Simulation summary

Task: estimate the PBEsol on rescaled r²SCAN geometries result for a freestanding 2.97-nm-thick (111)-oriented thin film of OsSi (Pm-3m) (35 atomic layers, Si-terminated on both sides, T = 300 K, transport along [10-1]) (remark: not checked against measurements).
Answer: ballistic conductance per width (Fermi level shifted by -0.2 eV) 17.3 G₀/nm, ballistic conductance per width (Fermi level shifted by -0.1 eV) 15.9 G₀/nm, ballistic conductance per width (Fermi level shifted by +0.1 eV) 14.3 G₀/nm and ballistic conductance per width (Fermi level shifted by +0.2 eV) 13.3 G₀/nm

Q: What does PBEsol + non-self-consistent spin-orbit coupling on rescaled r²SCAN geometries give for a freestanding 2.95-nm-thick (001)-oriented thin film of NbAs (I4₁md) (20 atomic planes, different top and bottom terminations (top: Nb), ordered array of 8.3 O adatoms per nm² on the upper surface, at 300 K, current flow in the better-conducting in-plane ⟨100⟩ direction) (remark: not checked against measurements)?
A: The ballistic conductance per width (Fermi level shifted by -0.2 eV) is 9.69 G₀/nm, the ballistic conductance per width (Fermi level shifted by -0.1 eV) is 7.76 G₀/nm, the ballistic conductance per width (Fermi level shifted by +0.1 eV) is 6.26 G₀/nm and the ballistic conductance per width (Fermi level shifted by +0.2 eV) is 7.67 G₀/nm.

Q: What does RPBE on rescaled r²SCAN geometries give for a freestanding 2.28-nm-thick (112)-oriented thin film of Al₃Ti (I4/mmm) (D0₂₂ structure, 10 atomic layers, 300 K, current along [11-1]) (remark: not checked against measurements; functionals differ widely on its moments)?
A: The ballistic conductance per width (Fermi level shifted by -0.2 eV) is 12.8 G₀/nm, the ballistic conductance per width (Fermi level shifted by -0.1 eV) is 11.3 G₀/nm, the ballistic conductance per width (Fermi level shifted by +0.1 eV) is 10.3 G₀/nm and the ballistic conductance per width (Fermi level shifted by +0.2 eV) is 9.19 G₀/nm.

Task: estimate the r2SCAN result for a free-standing 1.07 nm thick (001) film of TiSi2 (Fddd) (with a the shortest axis and c the longest, 5 atomic layers, with 5.1 Cl atoms/nm² adsorbed in an ordered layer on the top face, 300 K, current along [1-10]) (remark: not checked against measurements).
Answer: ballistic conductance per width 4.36 G₀/nm, ballistic conductance per cross-sectional area 0.317 ×10¹⁵ S/m², ratio to the bulk's ballistic conductance per area 0.510 and ratio to the bulk's conductivity (at the same constant relaxation time) 0.339

Task: estimate the PBEsol on rescaled r²SCAN geometries result for a free-standing 0.43 nm thick (111) film of OsAl (Pm-3m) (5 atomic layers, both faces Al-terminated, 300 K, current along [10-1]) (remark: not checked against measurements; functionals differ widely on its moments).
Answer: ballistic conductance per width (Fermi level shifted by -0.2 eV) 6.76 G₀/nm, ballistic conductance per width (Fermi level shifted by -0.1 eV) 6.46 G₀/nm, ballistic conductance per width (Fermi level shifted by +0.1 eV) 5.37 G₀/nm and ballistic conductance per width (Fermi level shifted by +0.2 eV) 4.87 G₀/nm

Q: What does RPBE on rescaled r²SCAN geometries give for a freestanding 1.91-nm-thick (110)-oriented thin film of ZrSi₂ (Cmcm) ([001] transport at 300 K, 32-atomic-layer slab with two Si-terminated surfaces, each cleaved 0.37 Å above the underlying Si layer) (remark: not checked against measurements)?
A: The ballistic conductance per width (Fermi level shifted by -0.2 eV) is 5.36 G₀/nm, the ballistic conductance per width (Fermi level shifted by -0.1 eV) is 5.86 G₀/nm, the ballistic conductance per width (Fermi level shifted by +0.1 eV) is 5.44 G₀/nm and the ballistic conductance per width (Fermi level shifted by +0.2 eV) is 5.70 G₀/nm.

Q: What does PBEsol on rescaled r²SCAN geometries give for a free-standing 1.76 nm thick (100) film of TaN (Fm-3m) (8 atomic layers, 300 K, current along [001]) (remark: not checked against measurements)?
A: The ballistic conductance per width (Fermi level shifted by -0.2 eV) is 22.0 G₀/nm, the ballistic conductance per width (Fermi level shifted by -0.1 eV) is 22.3 G₀/nm, the ballistic conductance per width (Fermi level shifted by +0.1 eV) is 23.1 G₀/nm and the ballistic conductance per width (Fermi level shifted by +0.2 eV) is 22.7 G₀/nm.

Task: estimate the RPBE on rescaled r²SCAN geometries result for a free-standing 1.06 nm thick (100) film of TiN (Fm-3m) (5 atomic layers, with 5.6 Cl atoms/nm² adsorbed in an ordered layer on the top face, 300 K, current along [001]) (remark: not checked against measurements).
Answer: ballistic conductance per width (Fermi level shifted by -0.2 eV) 12.0 G₀/nm, ballistic conductance per width (Fermi level shifted by -0.1 eV) 12.4 G₀/nm, ballistic conductance per width (Fermi level shifted by +0.1 eV) 14.2 G₀/nm and ballistic conductance per width (Fermi level shifted by +0.2 eV) 14.7 G₀/nm

Task: estimate the RPBE on rescaled r²SCAN geometries result for a free-standing 1.1 nm thick (100) film of CoSi (P213) (20 atomic layers, both faces Co/Si-terminated and cut 0.87 Å above the next Co/Si layer, with 5.2 Cl atoms/nm² adsorbed in an ordered layer on the top face, 300 K, current along the more conductive in-plane <100> axis) (remark: not checked against measurements; functionals differ widely on its moments).
Answer: ballistic conductance per width 3.69 G₀/nm, ballistic conductance per cross-sectional area 0.257 ×10¹⁵ S/m², ratio to the bulk's ballistic conductance per area 3.41, ratio to the bulk's conductivity (at the same constant relaxation time) 2.67, share of the ballistic conductance in the majority spin channel 50 % and ratio to the clean film's ballistic conductance (along the same crystal direction) 0.884

Task: estimate the PBEsol on rescaled r²SCAN geometries result for a freestanding 1.17-nm-thick (110)-oriented thin film of Nb (Im-3m) (5 atomic planes, ordered array of 6.4 N adatoms per nm² on the upper surface, at 300 K, current flow in the [1-1-1] direction) (remark: not checked against measurements; functionals differ widely on its moments).
Answer: ballistic conductance per width 15.8 G₀/nm, ballistic conductance per cross-sectional area 1.06 ×10¹⁵ S/m², ratio to the bulk's ballistic conductance per area 0.551, ratio to the bulk's conductivity (at the same constant relaxation time) 0.354 and ratio to the clean film's ballistic conductance (along the same crystal direction) 0.762

Q: What does r2SCAN give for a free-standing 4.91 nm thick (110) film of Mo (Im-3m) (22 atomic layers, 300 K, current along [1-1-1]) (remark: not checked against measurements)?
A: The ballistic conductance per width is 76.7 G₀/nm, the ballistic conductance per cross-sectional area is 1.21 ×10¹⁵ S/m², the ratio to the bulk's ballistic conductance per area is 1.01 and the ratio to the bulk's conductivity (at the same constant relaxation time) is 0.919.

Q: What does PBEsol on rescaled r²SCAN geometries give for a freestanding 0.47-nm-thick (110)-oriented thin film of TaC (Fm-3m) (3-layer slab at 300 K, current in the [1-10] direction) (remark: not checked against measurements)?
A: The ballistic conductance per width (Fermi level shifted by -0.2 eV) is 6.63 G₀/nm, the ballistic conductance per width (Fermi level shifted by -0.1 eV) is 6.75 G₀/nm, the ballistic conductance per width (Fermi level shifted by +0.1 eV) is 5.85 G₀/nm and the ballistic conductance per width (Fermi level shifted by +0.2 eV) is 6.26 G₀/nm.